Calculated properties

## ZrTaSi2PS [P21/m]
r2SCAN meta-GGA results
shear modulus μ: 88 GPa
modulus of elasticity in tension: 218 GPa

## BiGaS₃ [P3̄m1]
r2SCAN+rVV10 results
shear modulus μ: 18 GPa
modulus of elasticity in tension: 47 GPa

## K₅As₄ [P2₁/c]
DFT (PBEsol) results
shear modulus μ: 5 GPa
modulus of elasticity in tension: 14 GPa

## GaTiF₇ [P3₁21]
r2SCAN meta-GGA results
shear modulus μ: 26 GPa
modulus of elasticity in tension: 62 GPa

## Li₃LaGdNb₁₉O₃₂ [P1]
r2SCAN meta-GGA results
shear modulus μ: 53 GPa
modulus of elasticity in tension: 137 GPa

## NiCuZnGa [F4̄3m]
r2SCAN meta-GGA results
shear modulus μ: 45 GPa
modulus of elasticity in tension: 123 GPa

## K₅AgO₂S [P4/mmm]
r2SCAN+rVV10 results
shear modulus μ: 12 GPa
modulus of elasticity in tension: 33 GPa

## RbAlW2O8 [P-3m1]
r2SCAN meta-GGA results
shear modulus μ: 30 GPa
modulus of elasticity in tension: 72 GPa

## Ba₃TiCo₁₁As₃₆ [P3̄]
r2SCAN meta-GGA results
shear modulus μ: 78 GPa
modulus of elasticity in tension: 188 GPa

## MnFe₄Si₃ [Im3̄m]
r2SCAN meta-GGA results
shear modulus μ: 176 GPa
modulus of elasticity in tension: 433 GPa

## HgF₂·H₂O [Pnma]
r2SCAN+rVV10 results
shear modulus μ: 14 GPa
modulus of elasticity in tension: 37 GPa

## NaGaGeO₄ [I4̄]
r2SCAN meta-GGA results
shear modulus μ: 25 GPa
modulus of elasticity in tension: 65 GPa